{"compound": "NaNi2S3", "space_group": "R-3m", "method": "r²SCAN", "energy of formation [eV per atom]": -0.67}
{"compound": "Ti2TaMo4 intermetallic", "space_group": "R-3m, No. 166", "method": "r²SCAN", "energy of formation [eV per atom]": -0.15}
{"compound": "Hg3TeS2", "space_group": "Imm2, No. 44", "method": "r²SCAN+rVV10", "energy of formation [eV per atom]": -0.17}
{"compound": "AgBi2 intermetallic", "space_group": "I4/mcm, No. 140", "method": "r²SCAN+rVV10", "energy of formation [eV per atom]": 0.15}
{"compound": "K2Bi2Ta2WO12", "space_group": "Pc, No. 7", "method": "r²SCAN", "energy of formation [eV per atom]": -2.40}
{"compound": "lithium indium iodide LiInI2", "space_group": "P6_3/mmc, No. 194", "method": "r²SCAN+rVV10", "energy of formation [eV per atom]": -0.89}
{"compound": "lithium protactinium nitride LiPaN2", "space_group": "I4_1/amd, No. 141", "method": "r²SCAN", "energy of formation [eV per atom]": -1.61}
{"compound": "Hg2SnCl6", "space_group": "R-3", "method": "r²SCAN+rVV10", "energy of formation [eV per atom]": -0.97}